{"formula": "Sc2CoIn", "sg": "P4/mmm", "case": "-1% biaxial strain in the (100) plane", "xc": "HISS", "computed bandgap energy [eV]": 0.00}
{"formula": "HfTi2Ru", "sg": "P4/mmm", "xc": "WC+SOC", "computed bandgap energy [eV]": 0.00}
{"formula": "CaPbO3 (calcium metaplumbate)", "sg": "C2/m", "xc": "DSH", "computed bandgap energy [eV]": 3.04}
{"formula": "perovskite potassium magnesium fluoride", "xc": "HSEsol", "computed bandgap energy [eV]": 9.55}